A free-standing 0.61 nm thick (111) film of CoSi2 in Fm-3m (6 atomic layers, both faces Si-terminated and cut 0.77 Å above the next Co layer, with 8.2 Cl atoms/nm² adsorbed in an ordered layer on the top face) was studied in r2SCAN (remark: this method missed its lab check on elements' work functions), where its mean work function φ (upper and lower surfaces) equals 4.98 eV.